First-principles data

In experiments on Pt (Fm-3m), the work function is 5.36 eV (average over surfaces). RPBE on rescaled PBEsol geometries gives the (112) surface of Pt [Fm-3m] (unreconstructed, vicinal to (111)) (remark: not checked against measurements) a workfunction of 5.50 eV.